Computed values

Within LAK on r²SCAN geometries, an O atom (bonded to 2 In and 1 Zn; 3.81 Å from the defect) at an O vacancy (charge 0; the missing O was bonded to 2 In, 1 Ga and 1 Zn; nearest metals Ga at 2.0 Å, Zn at 2.5 Å, In at 2.6 Å, In at 2.9 Å and Zn at 3.3 Å) in low-density a-InGaZnO₄ model with ρ = 4.75 g·cm⁻³ (remark: such values missed their lab check; a learned potential made the glass) is found to have a quadrupole coupling C_Q of ¹⁷O of 4.46 MHz.